Computed values

Within r2SCAN+rVV10, SbAs3TeS5 (P21, #4) is found to have a formation energy of -0.16 eV/atom.